At the r2SCAN meta-GGA level, a (110)-oriented Ti₉In₃O₂ surface in C2/m, No. 12 shows a surface energy per unit area of 1.66 J m-2.
At the r²SCAN+rVV10 level, Y₂BC₂ in I4/mmm, No. 139 shows a compression modulus of 124 GPa.
According to r2SCAN meta-GGA, AsIO₅ in Cc, No. 9 has a calculated energy band gap of 3.05 eV.
According to r2SCAN meta-GGA, CuScW2O8 in C2/c has an elongation of the crystal's equilibrium form of 1.27, a flatness of the equilibrium crystal habit of 1.18, an area fraction of the dominant facet family in the Wulff shape of 32 %, a mean specific surface energy of the Wulff polyhedron of 0.737 J m-2, an E_form (5 nm NP) of -2.359 eV/atom and a sphericity of the equilibrium crystal shape of 0.92.
According to r2SCAN meta-GGA, Ca₂Al₂Ge₃ in C2/m, No. 12 has a G of 34 GPa and an E of 84 GPa.
At the derived from r²SCAN, and from the RPA on the lowest face (on RPBE's orbitals, with r²SCAN's relaxation) level, NiRuGa₂ in P4/mmm, No. 123 shows a Rice–Thomson ratio μb/γ (b = atomic spacing, γ = RPA surface energy) of 12.3.
According to the RPA on formation and cohesion (on r²SCAN's orbitals), Cd₂TiO₄ in Pbam, No. 55 (remark: from hcp Ti) has a compound formation energy from RPA total energies of -2.08 eV/atom.
According to r2SCAN meta-GGA, a neutral oxygen monovacancy (VO) in BiMnO(AsO₄) in P1̄, No. 2 has a total magnetic moment difference (cell with one vacancy minus perfect cell) of 0.00 Bohr magnetons.
According to HSE06 hybrid DFT, LiTaTeO₆ in R3, No. 146 has a calculated Eg (direct) of 4.72 eV, a crystal density of 6.71 g/cm3 and a decomposition energy ΔEd (compound minus competing phases) of -17 meV per atom.
At the the study of doping limits (r²SCAN, against HSE06's band edges) level, AgGeSiP3 in Cm shows an E_pin(p-type) − E_VBM of -1.26 eV.
At the r2SCAN meta-GGA level, Mn₆AlGe in C2/m, No. 12 shows an average vacancy-set energy of 1.44 eV.
According to r2SCAN meta-GGA, a (110)-oriented HfNb₂Re surface in Fm3̄m, No. 225 has a surface energy per unit area of 2.28 J m-2.
At the r2SCAN meta-GGA level, a (312)-oriented CoIr₄ surface in I4/m, No. 87 shows a vacuum work function of 4.78 eV.
According to r2SCAN meta-GGA, ScZrN2 in P63/mmc has a volume of 11.7 Å³/atom.
According to r2SCAN meta-GGA, delafossite CuRhO2 in R-3m has a crystal density of 7.04 g/cm3, a decomposition energy ΔEd (compound minus competing phases) of -36 meV per atom and a cohesive energy of 4.56 eV/atom.
At the r2SCAN meta-GGA level, a (113)-oriented Pd₉ZnSb₂ surface in P4/mmm, No. 123 shows a surface energy per unit area of 1.21 J m-2.